[HSE06] Cd3In (space group Pm-3m), +1.6% biaxial strain in the (001) plane: density of states within about 0.2 eV of the Fermi energy = 0.299 states/eV per atom, mean Fermi velocity ⟨v_F⟩ = 16.11 10⁵ m/s
[PBEsol] PdRhV₂ (space group P4/mmm, no. 123): density of states within about 0.2 eV of the Fermi energy = 0.971 states/eV per atom, mean Fermi velocity ⟨v_F⟩ = 3.701 10⁵ m/s, polycrystalline shear modulus in the Voigt-Reuss-Hill approximation = 109.5 GPa, E_Hill = 284.8 GPa, elastic modulus C11 = 461.8 GPa, elastic modulus C12 = 92.16 GPa
[vdW-DF2] InMg₇ (space group P6̄m2, no. 187): density of states within about 0.2 eV of the Fermi energy = 0.424 states/eV per atom
[WC] NbAu2 (space group P6/mmm), -4.5% biaxial strain in the (11-20) plane: density of states within about 0.2 eV of the Fermi energy = 0.313 states/eV per atom
[PBEsol] AgMo (space group Pmma, no. 51): density of states within about 0.2 eV of the Fermi energy = 0.819 states/eV per atom, mean Fermi velocity ⟨v_F⟩ = 3.854 10⁵ m/s
[HSE06] Au₂Cd₂AsSb (space group P3m1, no. 156): density of states within about 0.2 eV of the Fermi energy = 0.235 states/eV per atom
[r2SCAN] Al₂GaZnMg (space group I4mm, no. 107): density of states within about 0.2 eV of the Fermi energy = 0.223 states/eV per atom
[HSE12s] Ga₂Ir₂Mg (space group P4/mbm, no. 127): density of states within about 0.2 eV of the Fermi energy = 0.202 states/eV per atom
[vdW-DF3-opt2] CdO (space group Fm-3m), +2% biaxial strain in the (001) plane, other dimensions held: density of states within about 0.2 eV of the Fermi energy = 0.248 states/eV per atom, mean Fermi velocity ⟨v_F⟩ = 2.198 10⁵ m/s, energy relative to the unstrained structure = 9.080 meV/atom, average of the two in-plane principal stresses (tension taken as positive) = 5.315 GPa
[PBEsol+SOC] BiGd₄SbO₄ (space group P4/mmm, no. 123): density of states within about 0.2 eV of the Fermi energy = 0.155 states/eV per atom, largest local magnetic moment (spin contribution) = 6.729 μ_B, max. abs. orbital moment on a single atom = 0.030 μ_B
[HSE06] ordered Fe₃Ga₀.₅Al₀.₅ (space group P4/mmm, no. 123) (remark: doubtful: it relaxed to a cell whose proportions differ from the given one's by over 8%): density of states within about 0.2 eV of the Fermi energy = 0.328 states/eV per atom, spin polarization near the Fermi level = -33.66 %, largest local magnetic moment (spin contribution) = 3.066 μ_B
[LDA] Ni₄Y₂MgSi₃ (space group P4̄m2, no. 115), +1.5% biaxial strain in the (110) plane: density of states within about 0.2 eV of the Fermi energy = 0.681 states/eV per atom
[r2SCAN] PdK₄P₂ (space group R3̄m, no. 166): density of states within about 0.2 eV of the Fermi energy = 0.930 states/eV per atom
[HSE06] PdMo (space group R3̄m, no. 166): density of states within about 0.2 eV of the Fermi energy = 0.757 states/eV per atom, mean Fermi velocity ⟨v_F⟩ = 7.269 10⁵ m/s
[PBEsol] Fe6CoSi (space group P4/mmm): density of states within about 0.2 eV of the Fermi energy = 0.731 states/eV per atom, spin polarization near the Fermi level = -9.68 %, largest local magnetic moment (spin contribution) = 2.388 μ_B
[PBEsol] Ni₃S₂ (space group Cmcm, no. 63): density of states within about 0.2 eV of the Fermi energy = 0.777 states/eV per atom
[HLE17] V₂NbZrN₄ (space group P4/mmm, no. 123): density of states within about 0.2 eV of the Fermi energy = 0.617 states/eV per atom, spin polarization near the Fermi level = 65.15 %, largest local magnetic moment (spin contribution) = 2.323 μ_B
[r2SCAN] Y2Co3NiSi4 (space group C222): density of states within about 0.2 eV of the Fermi energy = 0.610 states/eV per atom
[r2SCAN] MnFe2Si3 (space group Cmmm): density of states within about 0.2 eV of the Fermi energy = 0.428 states/eV per atom, spin polarization near the Fermi level = -41.67 %, largest local magnetic moment (spin contribution) = 2.067 μ_B, local orbital moment on the most magnetic species = 0.011 μ_B
[LDA] monoclinic BiBaO₃ (space group C2/m, no. 12), +3% uniaxial strain along [001]: density of states within about 0.2 eV of the Fermi energy = 0.089 states/eV per atom, energy relative to the unstrained structure = 7.134 meV/atom, uniaxial stress σ (positive in tension) = 4.806 GPa
[LDA] ZnWV (space group P3m1, no. 156): density of states within about 0.2 eV of the Fermi energy = 0.796 states/eV per atom, mean Fermi velocity ⟨v_F⟩ = 2.958 10⁵ m/s
[LDA] AgCu5P (space group P4/mmm), -1.2% biaxial strain in the (100) plane: density of states within about 0.2 eV of the Fermi energy = 0.316 states/eV per atom
[vdW-DF-cx] K2BaIrO5 (space group Immm): density of states within about 0.2 eV of the Fermi energy = 0.758 states/eV per atom
[HSE06] RaSr2RhO5 (space group Immm) (remark: doubtful: the k-mesh, or the interpolation on it, may be too coarse): density of states within about 0.2 eV of the Fermi energy = 0.116 states/eV per atom
[r2SCAN] Pd₄PtFeMn₄ (space group P4mm, no. 99) (remark: not the ground state): density of states within about 0.2 eV of the Fermi energy = 0.375 states/eV per atom, spin polarization near the Fermi level = -36.69 %, largest local magnetic moment (spin contribution) = 4.250 μ_B
[LDA] ReNb₈ (space group I4/mmm, no. 139): density of states within about 0.2 eV of the Fermi energy = 1.135 states/eV per atom
[optB88-vdW] Ni₂PdPt₂Mn₃ (space group Pmmm, no. 47): density of states within about 0.2 eV of the Fermi energy = 0.630 states/eV per atom, spin polarization near the Fermi level = 17.54 %, largest local magnetic moment (spin contribution) = 3.465 μ_B
[AM05] Au₄RhSc₅ (space group P4/mmm, no. 123): density of states within about 0.2 eV of the Fermi energy = 0.736 states/eV per atom
[PBEsol+SOC] Y₃GeN (space group Pm3̄m, no. 221): density of states within about 0.2 eV of the Fermi energy = 0.554 states/eV per atom
[PBEsol] RuPt6Ag3 (space group P3m1), on the lattice of RuCo6Ag3: density of states within about 0.2 eV of the Fermi energy = 0.879 states/eV per atom
[mBEEF] V3Ni (space group Pm-3n): density of states within about 0.2 eV of the Fermi energy = 1.364 states/eV per atom
[PBEsol] Co₂Mn₄SiGe (space group P4̄m2, no. 115): density of states within about 0.2 eV of the Fermi energy = 0.779 states/eV per atom, spin polarization near the Fermi level = 98.01 %, largest local magnetic moment (spin contribution) = 2.679 μ_B